First-principles data

Ge4Se3Te (Pm) (-0.8% strain applied along the [010] axis) was studied in rev-vdW-DF2, where its direction-averaged hole mass mh (harmonic mean) equals 0.320 m₀, its energy difference ΔE with respect to the unstrained lattice equals 0.228 meV atom⁻¹ and its uniaxial tensile stress (negative in compression) equals -0.382 GPa.
C20H12Br2N4O4 (Cc) was studied in MVS, where its direction-averaged hole mass mh (harmonic mean) equals 3.571 m₀.
M-type LuTaO4 (-0.5% (001) biaxial strain) was studied in DFT-r2SCAN, where its direction-averaged hole mass mh (harmonic mean) equals 1.817 m₀, its energy difference ΔE with respect to the unstrained lattice equals 0.693 meV atom⁻¹ and its average in-plane stress (tensile positive) equals -1.383 GPa.
C28H22O2S4 (P21/c) (at 2 GPa) was studied in r2SCAN+rVV10, where its direction-averaged hole mass mh (harmonic mean) equals 1.280 m₀.